DFT results

regular O atom near the interface of HfO2/SiO2 on Si(001), 2.2 Å into the amorphous SiO2 from interface 4, the lower (001) face of Si against SiO2, total charge +1, reaction: H in a bond of the channel → H on the interface's O | r2SCAN + transition-state theory with a kT/h prefactor (remark: one path at one site in one model; not checked against measurements) | common logarithm of the forward rate coefficient in s⁻¹, with zero-point correction, at 125 °C: -0.1 | common logarithm of the forward rate coefficient in s⁻¹, with zero-point correction, at 400 °C: 5.5 | log10 of the ZPE-corrected reverse rate constant in s⁻¹ at 125 °C: 1.3 | log10 of the ZPE-corrected reverse rate constant in s⁻¹ at 400 °C: 6.3
carbon (C) (Fd-3m, no. 227), boron at an interstitial site, [defect] = 1×10²⁰ cm⁻³, q = -1, ignoring scattering from mobile carriers | PBEsol (partly with r2SCAN force constants) + T-matrix and Boltzmann transport (remark: the same calculation in r2SCAN missed its lab check on dopants that give free carriers; from a small supercell, whose images affect the defect strongly) | lattice thermal conductivity κL at 300 K for a boundary mean free path of 20 nm: 63.8 W/mK | lattice thermal conductivity κL at 300 K for a boundary mean free path of 100 nm: 172 W/mK | lattice thermal conductivity κL at 300 K for a boundary mean free path of 1000 nm: 366 W/mK
amorphous InGaZnO4 (cooled at 270 K/ps), O atom (bonded to 1 In, 1 Ga and 1 Zn; to 2 In, 1 Ga and 1 Zn without the defect; 2.23 Å from the defect) at an O vacancy holding one H (charge -1; as H on metal; the missing O was bonded to 1 In and 2 Ga; nearest metals Ga at 1.7 Å, Ga at 1.8 Å, In at 2.5 Å, Ga at 3.4 Å and Zn at 3.4 Å) | LAK on r2SCAN geometries (remark: such values missed their lab check; a learned potential made the glass; metals trap two of the electrons, and in HSE06 such forms are almost never as stable as charge +1; includes a lasting rearrangement of the glass) | NQCC C_Q for ¹⁷O: 5.36 MHz
unimolecular decomposition of RuO2Cl2(g) to RuO2Cl(g) and Cl(g) | CCSD(T)//ωB97X-D3(BJ) (remark: not checked against measurements; some of this molecule's thresholds have a large triples correction) | bond dissociation energy (BDE) at 0 K: 2.30 eV